At the r²SCAN+rVV10 level, NH3 adsorbed on GaN(10-10), with one F on each top Ga and one H on each top N (coverage 1.01 per nm², intact) (remark: not checked against measurements) shows an E_ads (negative for stable adsorption) of -0.71 eV. According to r²SCAN+rVV10, Al3 on S-deficient monolayer MoS2 (freestanding, one S vacancy per 16 top S sites) (lowest-energy 3D or upright configuration) has a minimum intra-cluster Al-Al bond length of 2.69 Å, a nearest-neighbor distance to a surface S atom of 2.42 Å, a Σq_Bader over the cluster atoms of 2.28 e, a total Hirshfeld spin moment of the cluster of 0.6 Bohr magnetons and an energy to detach the cluster from the support with its shape held frozen (positive if bound) of 2.49 eV. According to DD-PBE0, one Cl atom replacing one O atom in a-InGaZnO4 (O site, original bond lengths 1.82 Å (Ga), 2.01 Å (Zn), 2.11 Å (In)) (remark: a learned potential made the glass; not checked against measurements; one site in one model) has an incorporation energy of ½Cl2 into the O vacancy (initial charge 0, final charge +1, Fermi energy at the CBM, negative if exothermic) of -1.24 eV and an incorporation energy of ½Cl2 into the O vacancy (initial charge +2, final charge +1, Fermi energy at the CBM, negative if exothermic) of -2.45 eV. According to rev-vdW-DF2, CH3O adsorbed on Ru/Si-terminated CsCl-type RuSi(110) (remark: this method missed its lab check) has an E_f [CH4(g)/H2O(g)/H2(g) reference] of 0.63 eV. According to r²SCAN+rVV10, the reaction Ru(EtCp)* + H2 → RuH(EtCp)* + H* (with that H on an atom that held the fragment) on hydroxylated monoclinic ZrO2(-111), with 4.5 bridging OH per nm², carrying the product of O-H* + Ru(EtCp)2 → O-Ru(EtCp)* + EtCpH (in-plane cell area 1.33 nm²) (remark: not checked against measurements; the precursor's own reaction is doubtful) has a reaction barrier from the adsorbed state of 0.54 eV, a transition-state energy referenced to the reactants at infinite separation of 0.35 eV and a reaction energy from the separated reactants to the adsorbed products of 0.09 eV. At the LAK on r²SCAN geometries level, a Ga atom (bonded to 4 O at 1.81 to 1.94 Å) in amorphous 1:3:2 indium-gallium-zinc oxide (sample 4, generated by quenching, no defect introduced) (remark: such values missed their lab check; a learned potential made the glass) shows a quadrupole interaction constant C_Q of the ⁷¹Ga nucleus of 26.9 MHz. At the PBE0-D3(BJ)//ωB97X-D3(BJ) level, the gas-phase dissociative electron attachment e⁻ + Ni(MeCp)(allyl) → Ni(allyl)⁻ + MeCp (remark: not checked against measurements) shows a thermochemical reaction threshold ΔE(0 K) of 2.98 eV. According to HSE, a Cu substitutional on Zn complexed with H in an interstitial position in ZnO (energetically preferred configuration in each charge state) (remark: not checked against measurements) has a (+1/0) level relative to the valence band maximum of 1.72 eV, a pressure dependence of the (+1/0) level above EV, d(ET − EV)/dP of -8 meV/GPa and a pressure dependence of the (+1/0) level depth below EC, d(EC − ET)/dP of 24 meV/GPa. According to r²SCAN+rVV10, a freestanding (101)-oriented tetragonal Hf0.5Zr0.5O2 (P42/nmc) thin film with a thickness of 5 cation layers (Miller indices referred to a 3.6 × 3.6 × 5.2 Å cell, alternating Hf and Zr planes, 1 HF adsorbed per 45 Å² cell on each surface) (remark: not checked against measurements; sensitive to the arrangement of H) has a mean bond length of F bound to 1 cation (at the face with the lower vacuum level) of 1.95 Å, a mean Bader charge of F bound to 1 cation (at the face with the lower vacuum level) of -0.72 e, a mean M–(μ_3-O) bond distance on the face with the lower vacuum energy level of 2.15 Å, an average Bader charge of O bonded to 3 cations at the surface with the lower vacuum level of -1.33 e, a mean M–(μ_4-O) bond distance on the face with the lower vacuum energy level of 2.18 Å and an average Bader charge of O bonded to 4 cations at the surface with the lower vacuum level of -1.33 e. At the r²SCAN ΔSCF on HSE06 geometries level, an O atom (bonded to 3 Al at 1.85 to 1.99 Å; 3.4 Å from the defect's centre; 1.6 Å into the amorphous Al2O3 from the interface) at interstitial H (charge +1; 2.2 Å into the amorphous Al2O3 from the interface) in a stack of amorphous Al2O3 with an amorphous ZrO2 overlayer (remark: atoms' shifts narrowly missed their lab check; one small model of the interface; includes a wider rearrangement of the stack) shows an EB(O 1s, with defect) − EB(O 1s, same atom without defect) of 0.07 eV. At the ωB97M-V//ωB97X-D3(BJ) level, the gas-phase ligand exchange Cu(iPr-amd) + AlCl3 → CuCl + Al(iPr-amd)Cl2 (iPr-amd: N,N'-diisopropylacetamidinate) (remark: not checked against measurements) shows a ΔrH(298 K) of -149.7 kJ mol⁻¹, a Gibbs free energy change for the reaction at 100 °C and 1 bar of -142.0 kJ mol⁻¹, a Gibbs free energy change for the reaction at 200 °C and 1 bar of -139.3 kJ mol⁻¹, a Gibbs free energy change for the reaction at 300 °C and 1 bar of -136.5 kJ mol⁻¹ and a Gibbs free energy change for the reaction at 400 °C and 1 bar of -133.6 kJ mol⁻¹. According to r²SCAN+rVV10//rev-vdW-DF2, the reaction Co(acac)* → Co(CH3C(O)CHC(CH2)O)* + H* on Al/Co-terminated CoAl(110) (acac: acetylacetonate) (remark: this method puts whole depositions too far uphill; the energy of spin polarization is rev-vdW-DF2's; the program warned about an electronic state; the slab's lower magnetic state isn't used) has a surface reaction energy ΔE, each adsorbate in its own cell of -0.34 eV. According to r²SCAN, an In atom (bonded to 6 O at 2.05 to 2.42 Å) in a-In-Ga-O (cation ratio In:Ga = 3:1) (sample 3, generated by quenching, no defect introduced) (remark: such values missed their lab check, which had only other elements; a learned potential made the glass) has a ¹¹⁵In quadrupole coupling C_Q (eQV_zz/h) of -359 MHz and an EFG tensor asymmetry of 0.77. At the harmonic transition-state theory on optB88-vdW//rev-vdW-DF2 level, decomposition of surface-bound CO to atomic C and O on the silicon-terminated (110) facet of Mo3Si (remark: the same calculation in rev-vdW-DF2 missed its lab check on barriers; a much lower path may exist) shows a log10(kf/s⁻¹) at 200 °C of -9.1, a log10(kf/s⁻¹) at 300 °C of -5.4, a log10(kf/s⁻¹) at 400 °C of -2.8, a base-10 logarithm of the per-site reverse rate constant in s⁻¹ at 300 °C and unit coverages of 1.3 and a log10 of the fraction of gas-phase collisions with the surface that lead to reaction at 300 °C of -7.2. According to GGA-PBEsol, wurtzite GaN with Mg on 8.33% of the cation sites and Ti on 8.33% of the cation sites (stress-free, one quasi-random Ga40Mg4Ti4N48 cell, single domain) (remark: not checked against measurements) has a C11 of 313 GPa, a C12 of 129 GPa, a C13 of 100 GPa, a C33 of 321 GPa and a C44 of 82 GPa. At the LDA level, HfO2, polar orthorhombic Pca21 structure, O sublattice 4.69% vacant with no charge compensation (unclamped Hf32O61 supercell, homogeneous polarization inversion via centrosymmetric Pbcm, O shifting across the cation planes) (remark: the same calculation in r2SCAN+rVV10 missed its lab check; real films switch at far lower fields) shows an Ec,int from the path's maximum slope, forward direction of 14.4 MV/cm and an ideal coercive field from the steepest point of the switching energy profile, backward of 14.4 MV/cm.